First-principles data

chalcopyrite AgAlSe2 (I-42d), C substituting for Se, 1 in 16
functional: r2SCAN meta-GGA
substitution energy: 4.6 eV

SrBi2O4 (R-3m), Sn substituting for Bi, 1 in 8
functional: r2SCAN+D3(BJ)
substitution energy: -0.2 eV

Sb2SnTe4 (No. 166), Hf_Sb, 1 in 8
functional: HSE06 hybrid DFT
remark: doubtful: it includes the strain energy of another functional's geometry
substitution energy: -1.6 eV

Cd2Zn2S3Se (Amm2), In substituting for Zn, 1 in 8
functional: SG4
remark: doubtful: it includes the strain energy of another functional's geometry
substitution energy: 1.3 eV

Sn3S3Se2Te (P1), I substituting for Te, 1 in 4
functional: PET-OMat-S+D3(BJ) (machine-learned potential)
substitution energy: -1.0 eV

tetragonal silver indium selenide, Al_In, 1 in 8
functional: WC
remark: doubtful: it includes the strain energy of another functional's geometry
substitution energy: -0.8 eV

AsGe3P2 (No. 12), In_Ge (next to 1 Ge and 3 P), 1 in 18
functional: HSE06+D3(BJ)
remark: doubtful: it includes the strain energy of another functional's geometry
substitution energy: 0.4 eV

IrMg6Zn (No. 139), Cd_Zn, 1 in 9
functional: HSE06 hybrid DFT
substitution energy: 0.1 eV

SnTiZr2 (No. 123), Hf_Zr, 1 in 16
functional: GGA-PBEsol
substitution energy: 0.2 eV

wurtzite ZnTe (P63mc), Au substituting for Zn, 1 in 18
functional: r2SCAN meta-GGA
substitution energy: 1.6 eV

Hf4Co7Ge6 (Im-3m), Ta substituting for Hf, 1 in 8
functional: TM
remark: doubtful: it includes the strain energy of another functional's geometry
substitution energy: 1.3 eV

Ga3RuSc (No. 221), Cd_Ga (14-fold site), 1 in 18
functional: r2SCAN+D3(BJ)-ATM
substitution energy: 0.2 eV